Calculated properties

## gas-phase reaction SCl → S + Cl
PBE0-D3(BJ) results
S-Cl distance to the leaving ligand in the reactant: 1.970 Å
total Wiberg-Mayer bond order to the leaving ligand: 1.23
relaxed force constant of the bond that breaks: 351 N/m
Bader charge on the leaving ligand in the reactant: -0.22 e
electronic dissociation energy to unrelaxed fragments: 298 kJ/mol

## gas-phase reaction SCl2 → SCl + Cl
PBE0-D3(BJ) results
S-Cl distance to the leaving ligand in the reactant: 2.009 Å
total Wiberg-Mayer bond order to the leaving ligand: 0.98
relaxed force constant of the bond that breaks: 284 N/m
Bader charge on the leaving ligand in the reactant: -0.23 e
electronic dissociation energy to unrelaxed fragments: 264 kJ/mol